Crystal & Space group & Functional & Result \\
\hline
RbCuFe₂Br₈ & C2/m, #12 & HSE06 hybrid DFT & calculated energy band gap 1.8 eV \\
NbCu₂ & P6/mmm, #191 & r2SCAN meta-GGA & average Bader volume of Nb 14.1 Å³; average Bader volume of Cu 13.2 Å³ \\
FeCr₂IrO₈ & Cmmm, #65 & r2SCAN+U & d ln M/d ln V 1.37; inverse volume compressibility 220 GPa \\
GdGa & Cmcm & r2SCAN meta-GGA & absorption cross section per unit volume of a small sphere in water from 400 to 700 nm 17 μm²/μm³; absorption cross section per unit volume of a small sphere in water from 700 to 1350 nm 6.9 μm²/μm³ \\
Ca₂Si₅N₈ & P2₁, #4 & r2SCAN shifted to the HSE06 gap & photon energy at which the direct absorption coefficient reaches 1 μm⁻¹ 4.89 eV; calculated offset of the absorption onset above the band gap 0.34 eV; photon energy at which the direct absorption coefficient reaches 10 μm⁻¹ 5.49 eV; α at 589 nm (direct transitions only) 0.00 per μm; ideal solar conversion efficiency of a 0.5 micron thick PV cell without phonon-assisted absorption 0.0 % \\
LaSc₃Te₆ & P2₁/m, #11 & r2SCAN+rVV10 & VB1–VB2 splitting 0.33 eV \\
Y6AsTe2Se3 & C2/m & r2SCAN+rVV10 & volume 26 A^3/atom \\
K3LaPu2S6 & C2/m & HSE06 hybrid DFT & calculated smallest direct gap 2.51 eV \\
Ni₂FeNbO₆ & R3, #146 & r2SCAN+U shifted to the HSE06 gap & photon energy at which the direct absorption coefficient reaches 1 μm⁻¹ 3.54 eV; calculated offset of the absorption onset above the band gap 0.01 eV; photon energy at which the direct absorption coefficient reaches 10 μm⁻¹ 3.70 eV; α at 589 nm (direct transitions only) 0.00 per μm; ideal solar conversion efficiency of a 0.5 micron thick PV cell without phonon-assisted absorption 1.1 % \\
PtNb8S20 & C2/m & r2SCAN+rVV10 & stiffness matrix element C44 26.8 GPa; stiffness matrix element C55 24.8 GPa; stiffness matrix element C66 14.7 GPa; stiffness matrix element C15 -17.5 GPa; stiffness matrix element C25 -8.2 GPa; stiffness matrix element C35 -12.9 GPa \\
SrLa₂Co₃O₉ & P-1, #2 & r2SCAN+U & average Bader volume of Sr 15.0 Å³; average Bader volume of La 16.9 Å³; average Bader volume of Co 7.0 Å³; average Bader volume of O 11.2 Å³ \\
Ag₃Ga₂Al₄ & P-1, #2 & r2SCAN meta-GGA & g(EF) 0.31 per eV per atom \\
ZrCuZn & Immm, #71 & r2SCAN meta-GGA & ħω_p (intraband, unscreened) 4.79 eV; minimum unscreened ħω_p over polarizations 2.99 eV; position of the lowest plasmon resonance 14.80 eV; −ε′/ε″ (633 nm) 0.28; solar-weighted absorptance of an optically thick sample 38 %; visible light transmittance of a 10 nm film 19 % \\
Sc₆N₅ & C2/m, #12 & r2SCAN meta-GGA & average QTAIM charge of Sc 1.73 e; average QTAIM charge of N -1.94 e \\
CaIn2HfO6 & R3 & r2SCAN meta-GGA & bulk-to-shear modulus ratio 2.51; longitudinal sound velocity vL 5.94 km s⁻¹; shear sound velocity 3.03 km s⁻¹; average acoustic velocity 3.40 km s⁻¹; Debye temperature TD 429 K; minimum lattice thermal conductivity 1.2 W/m·K \\
ScAu3Al2 & P63/mmc & r2SCAN meta-GGA & absorption cross section per unit volume of a small sphere in water from 400 to 700 nm 16 μm²/μm³; absorption cross section per unit volume of a small sphere in water from 700 to 1350 nm 4.6 μm²/μm³ \\